Calculated properties

## the gas-phase ion-pair formation e⁻ + GeMe3(NH2) → GeMe2(NH2)⁺ + CH3⁻ + e⁻
r²SCAN-D4//ωB97X-D3(BJ) results
remark: not checked against measurements
reaction threshold energy from thermochemistry at 0 K: 9.20 eV

## gas-phase reaction Ga(dmamp)3 → Ga(dmamp)2 + dmamp, dmamp: 1-dimethylamino-2-methyl-2-propoxo
ωB97M(2)//PBE0-D3(BJ) results
remark: not checked against measurements
bond-breaking enthalpy at 298 K: 403.5 kJ/mol

## HCl/a-Si₃N₄ (4.3 NH₂ nm⁻², 4.3 NH nm⁻²), not dissociated, surface concentration 0.86E14 cm-2
RPBE-D3//r²SCAN+rVV10 results
remark: not checked against measurements; one small patch, and a learned potential made the glass; the surface is metastable, as it has a lower form; at best metastable, as a reacted form is lower in r2SCAN+rVV10
Ead (negative values indicate attraction to the surface): -0.25 eV

## the gas-phase reaction RhCp(cod) + NH3 → Rh(NH2)(cod) + CpH, cod: 1,5-cyclooctadiene
transition-state theory on PBE0-D3(BJ) results
remark: not checked against measurements; the saddle lies below the separated products; the barrier from the reactants' complex may be much higher
log10 k_eff (s⁻¹) per molecule at 100 Pa co-reactant pressure and 200 °C: -14.2
log10 k_eff (s⁻¹) per molecule at 100 Pa co-reactant pressure and 300 °C: -11.3
log10 k_eff (s⁻¹) per molecule at 100 Pa co-reactant pressure and 400 °C: -9.3